Cs2S2 (Pbam); r²SCAN+rVV10; net magnetization: 0.00 μB per atom